First-principles data

HSE06 + spin-orbit coupling run on double perovskite Ba₂MgMoO₆, holes finished: Seebeck coefficient at 300 K (doping 1e+18 per cm³) = 750 μV/K, Seebeck coefficient at 300 K (doping 1e+19 per cm³) = 552 μV/K, Seebeck coefficient at 300 K (doping 1e+20 per cm³) = 355 μV/K, Seebeck coefficient at 300 K (doping 1e+21 per cm³) = 169 μV/K
r2SCAN + spin-orbit coupling run on Sr2Nb2O7 in C2/m, holes finished: Seebeck coefficient at 300 K (doping 1e+18 per cm³) = 620 μV/K, Seebeck coefficient at 300 K (doping 1e+19 per cm³) = 423 μV/K, Seebeck coefficient at 300 K (doping 1e+20 per cm³) = 234 μV/K, Seebeck coefficient at 300 K (doping 1e+21 per cm³) = 104 μV/K
r2SCAN + spin-orbit coupling run on AuLa₃O₆ in P2/m, monoclinic, holes finished: Seebeck coefficient at 300 K (doping 1e+18 per cm³) = 653 μV/K, Seebeck coefficient at 300 K (doping 1e+19 per cm³) = 456 μV/K, Seebeck coefficient at 300 K (doping 1e+20 per cm³) = 267 μV/K, Seebeck coefficient at 300 K (doping 1e+21 per cm³) = 102 μV/K
HSE06 + spin-orbit coupling run on glaserite-type K₃O₈ScV₂, holes finished: Seebeck coefficient at 300 K (doping 1e+18 per cm³) = 754 μV/K, Seebeck coefficient at 300 K (doping 1e+19 per cm³) = 556 μV/K, Seebeck coefficient at 300 K (doping 1e+20 per cm³) = 358 μV/K, Seebeck coefficient at 300 K (doping 1e+21 per cm³) = 168 μV/K
r2SCAN + spin-orbit coupling run on Ca₃Li₄N₆Si₂ in C2/m, monoclinic, conduction electrons finished: Seebeck coefficient at 300 K (doping 1e+18 per cm³) = -501 μV/K, Seebeck coefficient at 300 K (doping 1e+19 per cm³) = -305 μV/K, Seebeck coefficient at 300 K (doping 1e+20 per cm³) = -126 μV/K, Seebeck coefficient at 300 K (doping 1e+21 per cm³) = -28 μV/K
HSE06 + spin-orbit coupling run on Sr3Al2As4 in C2/c, holes finished: Seebeck coefficient at 300 K (doping 1e+18 per cm³) = 385 μV/K, Seebeck coefficient at 300 K (doping 1e+19 per cm³) = 198 μV/K, Seebeck coefficient at 300 K (doping 1e+20 per cm³) = 67 μV/K, Seebeck coefficient at 300 K (doping 1e+21 per cm³) = 15 μV/K
HSE06 + spin-orbit coupling run on CaMg₅Se₆ in C2/m, monoclinic, conduction electrons finished: Seebeck coefficient at 300 K (doping 1e+18 per cm³) = -426 μV/K, Seebeck coefficient at 300 K (doping 1e+19 per cm³) = -235 μV/K, Seebeck coefficient at 300 K (doping 1e+20 per cm³) = -92 μV/K, Seebeck coefficient at 300 K (doping 1e+21 per cm³) = -26 μV/K
HSE06 + spin-orbit coupling run on IrN₆Na₃O₁₂ in R-3m, rhombohedral, conduction electrons (remark: The electrons are so heavy that they may hop rather than move in bands, which the calculation assumes) finished: Seebeck coefficient at 300 K (doping 1e+18 per cm³) = -778 μV/K, Seebeck coefficient at 300 K (doping 1e+19 per cm³) = -580 μV/K, Seebeck coefficient at 300 K (doping 1e+20 per cm³) = -381 μV/K, Seebeck coefficient at 300 K (doping 1e+21 per cm³) = -179 μV/K
r2SCAN + spin-orbit coupling run on Br₂Sr in Pnma, orthorhombic, holes finished: Seebeck coefficient at 300 K (doping 1e+18 per cm³) = 631 μV/K, Seebeck coefficient at 300 K (doping 1e+19 per cm³) = 435 μV/K, Seebeck coefficient at 300 K (doping 1e+20 per cm³) = 252 μV/K, Seebeck coefficient at 300 K (doping 1e+21 per cm³) = 109 μV/K
r2SCAN + spin-orbit coupling run on Ba₂GaPSn in P2₁/m, monoclinic, conduction electrons (remark: The undoped crystal's own electrons and holes change the coefficient by 10 μV/K or more up to 10¹⁹ per cm³ at 300 K, up to 10²⁰ at 600 K and up to 10²⁰ at 900 K, and the second set's often at heavier doping and lower temperature too. Those values, of which some even have their sign reversed, hang on the gap, and on giving electrons and holes the same relaxation time. r2SCAN usually makes a gap too narrow. HSE06 gives these bands a gap of 0.25 eV) finished: Seebeck coefficient at 300 K (doping 1e+18 per cm³) = 25 μV/K, Seebeck coefficient at 300 K (doping 1e+19 per cm³) = -81 μV/K, Seebeck coefficient at 300 K (doping 1e+20 per cm³) = -154 μV/K, Seebeck coefficient at 300 K (doping 1e+21 per cm³) = -35 μV/K
HSE06 + spin-orbit coupling run on LaLiO₂ in P2₁/c, monoclinic, conduction electrons finished: Seebeck coefficient at 300 K (doping 1e+18 per cm³) = -595 μV/K, Seebeck coefficient at 300 K (doping 1e+19 per cm³) = -397 μV/K, Seebeck coefficient at 300 K (doping 1e+20 per cm³) = -209 μV/K, Seebeck coefficient at 300 K (doping 1e+21 per cm³) = -70 μV/K
r2SCAN + spin-orbit coupling run on In₂S₂Te₂Zn in P1, triclinic, holes finished: Seebeck coefficient at 300 K (doping 1e+18 per cm³) = 455 μV/K, Seebeck coefficient at 300 K (doping 1e+19 per cm³) = 263 μV/K, Seebeck coefficient at 300 K (doping 1e+20 per cm³) = 110 μV/K, Seebeck coefficient at 300 K (doping 1e+21 per cm³) = 37 μV/K
r2SCAN + spin-orbit coupling run on O₈Ta₂Zn₃ in C2/c, monoclinic, holes (remark: The holes are so heavy that they may hop rather than move in bands, which the calculation assumes) finished: Seebeck coefficient at 300 K (doping 1e+18 per cm³) = 763 μV/K, Seebeck coefficient at 300 K (doping 1e+19 per cm³) = 564 μV/K, Seebeck coefficient at 300 K (doping 1e+20 per cm³) = 366 μV/K, Seebeck coefficient at 300 K (doping 1e+21 per cm³) = 172 μV/K
r2SCAN + spin-orbit coupling run on NaBrO₂·3H₂O in P-1, triclinic, holes (remark: The holes are so heavy that they may hop rather than move in bands, which the calculation assumes) finished: Seebeck coefficient at 300 K (doping 1e+18 per cm³) = 683 μV/K, Seebeck coefficient at 300 K (doping 1e+19 per cm³) = 485 μV/K, Seebeck coefficient at 300 K (doping 1e+20 per cm³) = 289 μV/K, Seebeck coefficient at 300 K (doping 1e+21 per cm³) = 104 μV/K
HSE06 + spin-orbit coupling run on BaF₆Pb in R-3, rhombohedral, holes finished: Seebeck coefficient at 300 K (doping 1e+18 per cm³) = 799 μV/K, Seebeck coefficient at 300 K (doping 1e+19 per cm³) = 601 μV/K, Seebeck coefficient at 300 K (doping 1e+20 per cm³) = 403 μV/K, Seebeck coefficient at 300 K (doping 1e+21 per cm³) = 207 μV/K
r2SCAN + spin-orbit coupling run on HgSbAs in R3m, holes (remark: The undoped crystal's own electrons and holes change the coefficient by 10 μV/K or more up to 10²¹ per cm³ at 300 K, up to 10²¹ at 600 K and up to 10²¹ at 900 K, and the second set's often at heavier doping and lower temperature too. Those values, of which some even have their sign reversed, hang on the overlap, and on giving electrons and holes the same relaxation time. r2SCAN can close a real gap. HSE06 gives these bands no gap) finished: Seebeck coefficient at 300 K (doping 1e+18 per cm³) = -19 μV/K, Seebeck coefficient at 300 K (doping 1e+19 per cm³) = -19 μV/K, Seebeck coefficient at 300 K (doping 1e+20 per cm³) = -18 μV/K, Seebeck coefficient at 300 K (doping 1e+21 per cm³) = -1 μV/K
HSE06 + spin-orbit coupling run on C₂H₁₈N₈O₈P₂ in P-1, triclinic, conduction electrons finished: Seebeck coefficient at 300 K (doping 1e+18 per cm³) = -471 μV/K, Seebeck coefficient at 300 K (doping 1e+19 per cm³) = -278 μV/K, Seebeck coefficient at 300 K (doping 1e+20 per cm³) = -114 μV/K, Seebeck coefficient at 300 K (doping 1e+21 per cm³) = -44 μV/K
r2SCAN + spin-orbit coupling run on AgCuHgSnTe₄ in I-4, tetragonal, holes (remark: The undoped crystal's own electrons and holes change the coefficient by 10 μV/K or more up to 10²⁰ per cm³ at 300 K, up to 10²⁰ at 600 K and up to 10²⁰ at 900 K, and the second set's often at heavier doping and lower temperature too. Those values, of which some even have their sign reversed, hang on the overlap, and on giving electrons and holes the same relaxation time. r2SCAN can close a real gap. HSE06 gives these bands a gap of 0.11 eV) finished: Seebeck coefficient at 300 K (doping 1e+18 per cm³) = -11 μV/K, Seebeck coefficient at 300 K (doping 1e+19 per cm³) = -6 μV/K, Seebeck coefficient at 300 K (doping 1e+20 per cm³) = 29 μV/K, Seebeck coefficient at 300 K (doping 1e+21 per cm³) = 34 μV/K
r2SCAN + spin-orbit coupling run on TbOCl in P4/nmm, holes finished: Seebeck coefficient at 300 K (doping 1e+18 per cm³) = 626 μV/K, Seebeck coefficient at 300 K (doping 1e+19 per cm³) = 431 μV/K, Seebeck coefficient at 300 K (doping 1e+20 per cm³) = 258 μV/K, Seebeck coefficient at 300 K (doping 1e+21 per cm³) = 137 μV/K
HSE06 + spin-orbit coupling run on Ag₃Ca₂O₆Ta in C2/m, monoclinic, holes finished: Seebeck coefficient at 300 K (doping 1e+18 per cm³) = 792 μV/K, Seebeck coefficient at 300 K (doping 1e+19 per cm³) = 594 μV/K, Seebeck coefficient at 300 K (doping 1e+20 per cm³) = 396 μV/K, Seebeck coefficient at 300 K (doping 1e+21 per cm³) = 200 μV/K
HSE06 + spin-orbit coupling run on BeSb₂Sn in I-42d, tetragonal, holes finished: Seebeck coefficient at 300 K (doping 1e+18 per cm³) = 346 μV/K, Seebeck coefficient at 300 K (doping 1e+19 per cm³) = 186 μV/K, Seebeck coefficient at 300 K (doping 1e+20 per cm³) = 66 μV/K
HSE06 + spin-orbit coupling run on Ga₂S₃SeZn in P1, triclinic, holes finished: Seebeck coefficient at 300 K (doping 1e+18 per cm³) = 515 μV/K, Seebeck coefficient at 300 K (doping 1e+19 per cm³) = 322 μV/K, Seebeck coefficient at 300 K (doping 1e+20 per cm³) = 159 μV/K, Seebeck coefficient at 300 K (doping 1e+21 per cm³) = 75 μV/K
HSE06 + spin-orbit coupling run on O₆Sr₃W in C2/m, monoclinic, conduction electrons finished: Seebeck coefficient at 300 K (doping 1e+18 per cm³) = -526 μV/K, Seebeck coefficient at 300 K (doping 1e+19 per cm³) = -331 μV/K, Seebeck coefficient at 300 K (doping 1e+20 per cm³) = -160 μV/K, Seebeck coefficient at 300 K (doping 1e+21 per cm³) = -82 μV/K
HSE06 + spin-orbit coupling run on α-B₆O, holes finished: Seebeck coefficient at 300 K (doping 1e+18 per cm³) = 489 μV/K, Seebeck coefficient at 300 K (doping 1e+19 per cm³) = 301 μV/K, Seebeck coefficient at 300 K (doping 1e+20 per cm³) = 149 μV/K, Seebeck coefficient at 300 K (doping 1e+21 per cm³) = 46 μV/K